Formula; Space group; Method; Energy offset between the first and second valence bands [eV]
K₂NaNpO₅; Immm, no. 71; DFT-r2SCAN; 0.27
TlHgIrF₆; P-31c, no. 163; DFT-r2SCAN; 0.00